{"formula": "Mg substituting for Ru at the coincidence interface of RuAl(110) with O-terminated α-quartz SiO2(0001)", "case": "most stable site, one solute atom per 1.26 nm², matched at 10:6 surface cells, rotated by 0°, SiO2 strained by 1.1% and -1%", "xc": "r²SCAN", "remark": "an idealized interface, with no sites tried inside the SiO2; the partner has distorted; may not be fully relaxed; the host has moments that may be an artifact; the interface was relaxed in a higher electronic state", "nearest O neighbour distance from the Mg solute [Å]": 1.97, "q_Bader of the Mg solute [e]": 1.67, "Voronoi atomic volume of segregated Mg [Å³]": 15.5}